Formula & Symmetry & System & Theory & Remark & Result \\
\hline
Ba-Sr-Ca-Mg compound Ba3SrCa2Mg2 & Immm & - & PET-MAD-S 1.6 (machine-learned potential) & - & mixing energy relative to Ba3Sr3Mg2 and Ba3Ca3Mg2 in the Immm structure 2.285 meV/atom \\
Fe-Cu-Al compound Fe2CuAl3 & - & (110)-oriented slab, approximately 8 Å thick, with Au on the outermost Cu sites & r²SCAN & - & computed bandgap energy 0.00 eV \\
Al3Cu2NiHfSc2 & Amm2 & - & GGA-PBEsol & - & computed bandgap energy 0.00 eV \\
calcium zirconium tantalum nitride Ca4Zr3TaN8 & R-3m & point defect As_N (next to 3 Ca and 3 Zr), 1 out of 16 & DFT-LDA & doubtful: it includes the strain energy of another functional's geometry & substitution energy 4.98 eV \\
CsCl-type RuTi & - & point defect Mn_Ti, Mn doping level: 25% & GGA-PBEsol & - & DOS within ~0.4 eV of EF 0.457 states/eV per atom; spin polarisation of the electronic states near the Fermi level 39.60 %; total magnetization of the cell 3.251 Bohr magnetons; maximum local spin moment 3.067 Bohr magnetons \\
FeTa2O6 (iron(II) tantalate) & C2/m & (010) facet, film thickness 7.5 Å & r²SCAN & - & electron affinity 2.98 eV \\
potassium sodium zinc oxide KNaZnO2 & C2/c & (110) facet, film thickness 9.7 Å & r²SCAN & - & valence band maximum below the vacuum level 3.10 eV \\
Heusler InCu2Zr & - & (110) facet, film thickness 6.7 Å & r²SCAN & - & mean nearest-neighbor separation 2.736 Å; extent of the slab's atomic coordinates along the surface normal 4.772 Å; shortest interatomic distance 2.716 Å \\
ordered HfTe1.75S0.25 & P3m1 & - & HISS & doubtful: it includes the strain energy of another functional's geometry & mixing energy relative to HfS2 and HfTe2 in the P-3m1 structure 8.325 meV/atom \\
barium scandium arsenide BaScAs & P4/nmm & (101) facet, film thickness 11.9 Å & BEEF-vdW & doubtful: it includes the strain energy of another functional's geometry & specific surface energy 0.79 J/m2 \\
yttrium palladium antimonide YPd2Sb & P6_3/mmc & (11-20) facet, film thickness 11.3 Å & optB88-vdW & - & DOS within ~0.2 eV of EF 0.585 states/eV per atom \\
strontium bismuth sulfide SrBi2S6 & P-31m & - & GGA-PBEsol & - & average volume per atom 27.3 Å^3/atom \\
ordered Ge0.75Si0.25 & Pmc2_1 & point defect v_Si^×, 32-site supercell, μ_Ge at the Ge-rich limit & GGA-PBEsol & - & defect formation energy 2.35 eV \\
Zr3S5Se & P1 & point defect Te_Se, 1 out of 4 & DFT-LDA & doubtful: it includes the strain energy of another functional's geometry & substitution energy 0.81 eV \\
V-Ir compound V3Ir & Fm-3m & (110) facet, film thickness 10.5 Å & optB88-vdW & - & DOS within ~0.2 eV of EF 0.960 states/eV per atom \\
cubic tin telluride & - & (11-20) facet, film thickness 17.8 Å & r²SCAN & doubtful: it includes the strain energy of another functional's geometry & specific surface energy 0.24 J/m2 \\